Calculated properties

According to r2SCAN, B2 IrZr(111) (terminated by half a layer of Ir over Zr) has a direction-averaged surface stress (tensile positive) of 2.5 N/m.
At the r2SCAN level, CrB-type SiSr(001) (terminated by SiSr over SiSr) shows a direction-averaged surface stress (tensile positive) of 1.3 N/m.
According to r2SCAN, NiPRh(111) (P4/nmm) (terminated by P over Rh) has a direction-averaged surface stress (tensile positive) of 2.7 N/m.
At the r2SCAN level, Ba4LaO5(110) (I4) (terminated by Ba over O) shows a direction-averaged surface stress (tensile positive) of 1.0 N/m.
According to r2SCAN, the (010) surface of Zr2ZnN (Cmcm) (ending in Zn over Zr) has a direction-averaged surface stress (tensile positive) of 0.7 N/m.
According to r2SCAN, the (011) surface of CrN (Immm) (ending in half a plane of Cr over N) has a direction-averaged surface stress (tensile positive) of 0.1 N/m.
At the r2SCAN level, CuMn2O4(101) (I4_1/amd) (terminated by half a layer of Mn over Cu) shows a direction-averaged surface stress (tensile positive) of -0.5 N/m.
According to r2SCAN+rVV10, ordered HgGeAs1.5P0.5(100) (C2) (terminated by half a layer of As over HgGe) has a direction-averaged surface stress (tensile positive) of 1.2 N/m.
According to r2SCAN, the (101) surface of Mg8Pd (I4/mmm) (ending in 3 Mg over Mg2Pd) has a direction-averaged surface stress (tensile positive) of 1.3 N/m.
According to r2SCAN+rVV10, P2S7(010) (P2_1/c) (terminated by S over S, S, S and S) has a direction-averaged surface stress (tensile positive) of 0.0 N/m.
At the r2SCAN level, H2O4PTl(001) (P2_1/c) (terminated by O over H, O and Tl) shows a direction-averaged surface stress (tensile positive) of 0.3 N/m.
According to r2SCAN, Cd2O3Zn(100) (Imm2) (terminated by Cd2O3Zn over Cd2O3Zn) has a direction-averaged surface stress (tensile positive) of -0.6 N/m.
At the r2SCAN level, rock-salt CNb(111) (Fm-3m) (terminated by half a layer of Nb over C) shows a direction-averaged surface stress (tensile positive) of 0.5 N/m.
At the r2SCAN+rVV10 level, the (001) surface of Ba2OTe (P4/nmm) (ending in Ba over Te) shows a direction-averaged surface stress (tensile positive) of 0.3 N/m.
According to r2SCAN, BMg2(10-10) (P-3m1) (terminated by half a layer of Mg over MgB) has a direction-averaged surface stress (tensile positive) of 1.0 N/m.
At the r2SCAN level, C2Si2U3(101) (I4/mmm) (terminated by half a layer of U over U and C) shows a direction-averaged surface stress (tensile positive) of -1.4 N/m.
According to r2SCAN, B4Nd(100) (P4/mbm) (terminated by NdB over B) has a direction-averaged surface stress (tensile positive) of 1.6 N/m.
According to r2SCAN+rVV10, the (11-20) surface of CdS (P63mc) (ending in CdS over CdS) has a direction-averaged surface stress (tensile positive) of 0.2 N/m.
At the r2SCAN level, CaInZn2(001) (Pmma) (terminated by In over Ca) shows a direction-averaged surface stress (tensile positive) of 0.8 N/m.
According to r2SCAN+rVV10, C7H9Cl4Hg2NO(010) (P-1) (terminated by Hg over Cl) has a direction-averaged surface stress (tensile positive) of 0.2 N/m.
According to r2SCAN, PtRh3Y2(0001) (R-3m) (terminated by half a layer of Pt over Y) has a direction-averaged surface stress (tensile positive) of 2.7 N/m.
At the r2SCAN+rVV10 level, AgBaP(0001) (P6_3/mmc) (terminated by half a layer of Ba over AgP) (remark: The ionisation energy lies outside the usual range, so it may be wrong) shows a direction-averaged surface stress (tensile positive) of 0.5 N/m.
According to r2SCAN, B3CoMn(131) (Cmcm) (terminated by CoB3 over Mn) has a direction-averaged surface stress (tensile positive) of 4.4 N/m.
At the r2SCAN+rVV10 level, the (111) surface of C22H24CuN4O4 (P-1) (ending in H over half a plane of H, half a plane of H and NH) shows a direction-averaged surface stress (tensile positive) of 0.0 N/m.
According to r2SCAN+rVV10, S3Sr(100) (Aea2) (terminated by S over SrS) has a direction-averaged surface stress (tensile positive) of 0.4 N/m.
At the r2SCAN+rVV10 level, the (112) surface of TeSe (I4/mmm) (ending in TeSe over TeSe) shows a direction-averaged surface stress (tensile positive) of -0.5 N/m.
At the r2SCAN level, LaMg4Rh(101) (Pmma) (terminated by half a layer of Mg over La) shows a direction-averaged surface stress (tensile positive) of 0.5 N/m.
At the r2SCAN level, the (10-10) surface of Ca3Mg3In2Ga (P-62m) (ending in Ca over In) shows a direction-averaged surface stress (tensile positive) of 0.4 N/m.
According to r2SCAN, the (103) surface of TiTa2C3 (Immm) (ending in TiTa2C3 over TiTa2C3) has a direction-averaged surface stress (tensile positive) of 3.8 N/m.
At the r2SCAN level, the (114) surface of Sr3Au4Sn4 (Immm) (ending in Au over Au and Sn) shows a direction-averaged surface stress (tensile positive) of 0.5 N/m.
According to r2SCAN, BaCrS2(100) (P4/nmm) (terminated by BaCrS2 over BaCrS2) has a direction-averaged surface stress (tensile positive) of 1.1 N/m.
According to r2SCAN, AsMnPd2(110) (Fm-3m) (terminated by AsMnPd2 over AsMnPd2) has a direction-averaged surface stress (tensile positive) of 2.6 N/m.